{"formula": "Bi4SY5", "sg": "No. 87", "xc": "HSE03", "theoretical band gap [eV]": 0.00}
{"formula": "Al2Ga3N6Y", "sg": "No. 3", "xc": "DFT-r2SCAN", "cell length a [Å]": 4.562, "cell length b [Å]": 4.602, "unit-cell parameter c [Å]": 7.261, "crystal density [g/cm3]": 5.003, "average nearest-neighbor distance [Å]": 1.950, "mean Y–neighbor distance (4 nearest neighbors) [Å]": 2.189}
{"formula": "Na2O2Sr", "sg": "No. 164", "case": "Y at the Sr position (YSr), substituted fraction x = 1/6", "xc": "DFT-r2SCAN", "cell length a [Å]": 3.734, "unit-cell parameter c [Å]": 6.270, "⟨d_NN⟩ (dopant site, 6-fold coordination) [Å]": 2.380, "per-atom volume change ΔV/V_0 [%]": 0.683}
{"formula": "Ga5IrZr", "sg": "No. 123", "case": "Ge at the Ga position (GeGa) (12-fold site), substituted fraction x = 1/20", "xc": "DFT-r2SCAN", "near-Fermi-level density of states (DOS, window half-width ≈ 0.4 eV) [states/eV per atom]": 0.361}
{"formula": "BeCsF3", "sg": "No. 19", "case": "(100) facet, 9.6 Å thick", "xc": "HISS+SOC", "electron affinity χ [eV]": 0.52}
{"formula": "Zr4GaC2P", "sg": "P-6m2", "case": "Hf substituting for Zr (site 2 of 2), 6.25% Hf", "xc": "optB88-vdW", "near-Fermi-level density of states (DOS, window half-width ≈ 0.4 eV) [states/eV per atom]": 0.419}
{"formula": "Ag2S4SnTi", "sg": "No. 31", "xc": "DFT-PBEsol", "lowest zone-centre optic mode frequency (negative when imaginary) [cm-1]": 19.99}
{"formula": "Cd2HgS2Te", "sg": "No. 119", "case": "(100) facet, 6.5 Å thick", "xc": "DFT-HSE06", "theoretical band gap [eV]": 1.62}
{"formula": "Al4CoCuNi2", "sg": "No. 99", "xc": "vdW-DF2", "near-Fermi-level density of states (DOS, window half-width ≈ 0.4 eV) [states/eV per atom]": 0.365, "spin polarisation of the electronic states near the Fermi level [%]": 4.72, "maximum local spin moment [μ_B]": 0.469}
{"formula": "BaCrO4", "sg": "No. 141", "case": "(110) facet, 5.6 Å thick", "xc": "DFT-PBEsol", "surface energy [J m⁻²]": 0.34}
{"formula": "ordered Ba0.5Sr0.5CuSi", "sg": "No. 164", "case": "(11-20) facet, 8.2 Å thick", "xc": "r2SCAN+SOC", "work function [eV]": 3.12}
{"formula": "In5Sr", "sg": "No. 191", "xc": "DFT-PBEsol", "V/N [Å^3/atom]": 26.7}
{"formula": "orthorhombic InLiS2", "case": "(100) facet, 13.8 Å thick", "xc": "r2SCAN+D3(BJ)-ATM", "surface energy [J m⁻²]": 0.67}
{"formula": "K2Mn3S4", "sg": "No. 13", "case": "neutral K self-interstitial (K_i), 36 atoms/cell", "xc": "DFT (LDA)", "remark": "not the ground state", "total spin magnetic moment of the cell [μ_B]": 59, "maximum local spin moment [μ_B]": 4.486}
{"formula": "NiSbYb half-Heusler", "case": "Co at the Ni position (CoNi), substituted fraction x = 1/8", "xc": "DFT-r2SCAN", "remark": "4f moments left out", "near-Fermi-level density of states (DOS, window half-width ≈ 0.4 eV) [states/eV per atom]": 0.871, "spin polarisation of the electronic states near the Fermi level [%]": -12.33, "total spin magnetic moment of the cell [μ_B]": 3.228, "maximum local spin moment [μ_B]": 1.867}
{"formula": "RuRh2Co", "sg": "R-3m", "xc": "DFT-r2SCAN", "polycrystalline longitudinal elastic wave velocity v_l [km/s]": 5.699, "speed of sound (shear waves, polycrystal) [km/s]": 2.731, "Debye temperature Θ_D from the average sound velocity [K]": 387.8}
{"formula": "HfNi5Sc4", "sg": "No. 123", "xc": "DFT-PBEsol", "lowest zone-centre optic mode frequency (negative when imaginary) [cm-1]": 50.41}
{"formula": "AgPd2AuO4", "sg": "P2/m", "case": "S substituting for O (3-fold site), 1 in 12", "xc": "DFT-r2SCAN", "cell length a [Å]": 6.360, "cell length b [Å]": 3.067, "unit-cell parameter c [Å]": 6.462, "⟨d_NN⟩ (dopant site, 3-fold coordination) [Å]": 2.238, "per-atom volume change ΔV/V_0 [%]": 3.071}
{"formula": "LiNbO3-type ZnSnO3", "sg": "R3c", "xc": "DFT-HSE06", "V/N [Å^3/atom]": 11.3}
{"formula": "Ni7Cu2", "sg": "P-31m", "case": "(11-20) surface, 6.4 Å film", "xc": "EAM (force field)", "surface energy [J m⁻²]": 3.23}
{"formula": "Ba2O2S2Si", "sg": "No. 11", "case": "As at the S position (AsS) (5-fold site), substituted fraction x = 1/8", "xc": "DFT-r2SCAN", "theoretical max. energy gap near E_F [eV]": 2.094, "theoretical HOMO-LUMO energy gap ΔE_HL [eV]": 0.704}
{"formula": "ordered Hf0.25Zr0.75P", "sg": "No. 221", "case": "neutral P-on-Hf antisite defect (PHf), 32 atoms/cell", "xc": "DFT-r2SCAN", "near-Fermi-level density of states (DOS, window half-width ≈ 0.4 eV) [states/eV per atom]": 0.446}
{"formula": "Al2As4BGa", "sg": "No. 160", "case": "Sn at the Ga position (SnGa), substituted fraction x = 1/4", "xc": "r2SCAN+D3(BJ)", "remark": "doubtful: it includes the strain energy of another functional's geometry", "ΔE_sub [eV]": 1.84}
{"formula": "BeCdZnTe3", "sg": "P3m1", "case": "neutral Cd-on-Zn antisite, 24-atom cell, from the pure elements", "xc": "DFT-r2SCAN", "formation energy E_f [eV]": 0.17}